## V_O near the a-HfO2/a-Al2O3 interface, 0.1 Å into the amorphous Al2O3 from interface 1, at a site bonded to 1 Al + 2 Hf
hybrid DFT (HSE06) results
remark: one site in one model; one charge is only metastable; the glass itself may hold the carrier; the defect moves or rebonds away from this site; a nearby site is lower; a lower state of another sort isn't counted; a lower structure may be missing; this method missed its lab check; includes rebonding
E − EV of amorphous HfO2 for the vertical +1 → +2 transition: 2.33 eV
offset ΔQ of the potential energy minima in the configuration coordinate diagram, +2/+1: 14.5 amu^½ Å

## Ta_Hf defect near the interface between amorphous HfO2 and the amorphous SiO2 beneath it, 0.1 Å into the amorphous HfO2 from interface 2, at a site bonded to 7 O
hybrid DFT (HSE06) results
remark: one site in one model; the glass itself may hold the carrier; includes a wider rearrangement of the stack; not converged with the cell's size; this method missed its lab check; includes rebonding
E − EV of amorphous HfO2 for the vertical -4 → -3 transition: 3.77 eV
E(q = -3, geometry of q = -4) − E(q = -3, relaxed geometry): 1.74 eV
offset ΔQ of the potential energy minima in the configuration coordinate diagram, -3/-4: 19.1 amu^½ Å